Simulation summary

monoclinic Mo3WN2 in #8 was studied in r2SCAN, where its minimum distance from Mo to its nearest neighbors equals 2.104 angstrom and its longest Mo–neighbour distance in the first coordination sphere equals 2.160 angstrom.
Within PBE+D3(BJ), monoclinic Mo4Se5Te3 in #6 is found to have a minimum distance from Mo to its nearest neighbors of 2.524 angstrom and a longest Mo–neighbour distance in the first coordination sphere of 2.710 angstrom.
Within PBE, monoclinic Mo2S3 in #11 is found to have a minimum distance from Mo to its nearest neighbors of 2.334 angstrom and a longest Mo–neighbour distance in the first coordination sphere of 2.837 angstrom.
WMo3Se3S3Te2 in Pm was studied in PBE+D3(BJ), where its minimum distance from Mo to its nearest neighbors equals 2.400 angstrom and its longest Mo–neighbour distance in the first coordination sphere equals 2.713 angstrom.